Computed values

- amorphous InGaZnO4 (cooled at 270 K/ps), In atom (bonded to 5 O; 3.93 Å from the defect) at an O vacancy (charge +2; the missing O was bonded to 1 In, 1 Ga and 1 Zn; nearest metals Ga at 1.7 Å, Zn at 2.4 Å, In at 2.9 Å, Zn at 3.1 Å and In at 3.6 Å): LAK on r²SCAN geometries (remark: such values missed their lab check, which had only other elements; a learned potential made the glass; the structure isn't a minimum in HSE06) indium-115 quadrupolar coupling C_Q -206 MHz